DFT results

the (101̄0) As₂Ga₃Sb surface (space group #157) (6.2 Å thick film) was studied in LDA (remark: doubtful: it includes the strain energy of another functional's geometry), where its γ_surf equals 0.68 J m-2.
Within GGA-PBEsol, the (100) FeGa₂Ni₅ surface (space group #139) (9.2 Å thick film) is found to have a γ_surf of 1.99 J m-2.
the (100) Ag₂CaZn₂ surface (space group #139) (8.2 Å thick film) was studied in HSE (remark: doubtful: it includes the strain energy of another functional's geometry), where its γ_surf equals 0.76 J m-2.
The (010) surface of NbPdSi (space group Pnma) (9.4 Å film) was studied in optB88-vdW (remark: doubtful: it includes the strain energy of another functional's geometry), where its γ_surf equals 2.42 J m-2.
Within MS0, the (110) surface of SrCaAuAg (space group F-43m) (5.2 Å film) (remark: doubtful: it includes the strain energy of another functional's geometry) is found to have a γ_surf of 0.48 J m-2.
Within WC, the (100) Ga₂In₃PSb₄ surface (space group #44) (8.8 Å thick film) (remark: doubtful: it includes the strain energy of another functional's geometry) is found to have a γ_surf of 0.46 J m-2.
the (101̄1) NTi₂ surface (space group #162) (9.7 Å thick film) was studied in HSE (remark: doubtful: it includes the strain energy of another functional's geometry), where its γ_surf equals 2.38 J m-2.
the (100) CaCuMg surface (space group #129) (4.2 Å thick film) was studied in GGA-PBEsol, where its γ_surf equals 0.74 J m-2.
the (0001) Rh₃Ru₄ surface (space group #176) (10.7 Å thick film) was studied in HSE (remark: doubtful: it includes the strain energy of another functional's geometry), where its γ_surf equals 2.75 J m-2.
the (101) In₄NbRh₅ surface (space group #123) (11.9 Å thick film) was studied in HSE (remark: doubtful: it includes the strain energy of another functional's geometry), where its γ_surf equals 1.77 J m-2.
the (112̄0) CSbTi₂ surface (space group #166) (6.4 Å thick film) was studied in HISS (remark: doubtful: it includes the strain energy of another functional's geometry), where its γ_surf equals 1.70 J m-2.
the (100) Ag₂NiZn₅ surface (space group #139) (8.0 Å thick film) was studied in MACE-MPA-0 (machine-learned potential), where its γ_surf equals 0.94 J m-2.
Within r2SCAN+SOC, the (111) Hf₃Si surface (space group #221) (12.2 Å thick film) (remark: doubtful: it includes the strain energy of another functional's geometry) is found to have a γ_surf of 1.75 J m-2.
The (110) surface of Mg2NbPd3 (space group P4/mmm) (4.1 Å film) was studied in LDA (remark: doubtful: it includes the strain energy of another functional's geometry), where its γ_surf equals 1.79 J m-2.
Within HSE, the (010) surface of FePd2Ni6 (space group C2/m) (3.6 Å film) (remark: doubtful: it includes the strain energy of another functional's geometry) is found to have a γ_surf of 1.57 J m-2.
The (11-20) surface of Ta4ZnGaC2 (space group P-6m2) (7.7 Å film) was studied in HSE (remark: doubtful: it includes the strain energy of another functional's geometry), where its γ_surf equals 2.85 J m-2.
Within LDA, the (110) CrF₆NaRb₂ surface (space group #225) (11.9 Å thick film) (remark: doubtful: it includes the strain energy of another functional's geometry) is found to have a γ_surf of 0.60 J m-2.
the (100) NpRu₂Si₂ surface (space group #139) (6.2 Å thick film) was studied in GGA-PBEsol, where its γ_surf equals 2.37 J m-2.
the (001) Co₅Pt₂ surface (space group #12) (17.1 Å thick film) was studied in N12 (remark: doubtful: it includes the strain energy of another functional's geometry), where its γ_surf equals 2.42 J m-2.
Within GGA-PBEsol, the (001) surface of YInO3 (space group Pnma) (5.5 Å film) is found to have a γ_surf of 1.32 J m-2.
The (110) surface of CrRu5Al4 (space group P4/mmm) (6.3 Å film) was studied in GGA-PBEsol, where its γ_surf equals 2.62 J m-2.
Within OFR2, the (100) surface of Pd4Au2Cu5 (space group C2/m) (12.8 Å film) (remark: doubtful: it includes the strain energy of another functional's geometry) is found to have a γ_surf of 1.73 J m-2.
the (100) Ag₂InMg₂ surface (space group #127) (11.3 Å thick film) was studied in GGA-PBEsol, where its γ_surf equals 0.95 J m-2.
The (0001) surface of Ag8Cu (space group P-31m) (6.9 Å film) was studied in BEEF-vdW (remark: doubtful: it includes the strain energy of another functional's geometry), where its γ_surf equals 0.74 J m-2.